Computed values

Crystal; Space group; System; Theory; Electron affinity [eV]
tetragonal ZrP2S6; P42/m; (201) surface, top layer S, then S, from the bulk band edges; r²SCAN; 4.39